At the perturbation theory (r2SCAN) level, Na4ZnP2 (R-3m) shows an electronic relative permittivity ε_el provided to AMSET of 5.0.

According to perturbation theory (r2SCAN), Ga3CuAs2Se2 (#115) has an electronic relative permittivity ε_el provided to AMSET of 11.1.

According to perturbation theory (r2SCAN), Al4CdSb4S (#82) (temperature: 600, bands: hse06, carriers: holes, doping: 19) has an electronic relative permittivity ε_el provided to AMSET of 10.4.

At the perturbation theory (r2SCAN) level, Al2TeSe4 (I4/m) shows an electronic relative permittivity ε_el provided to AMSET of 8.0.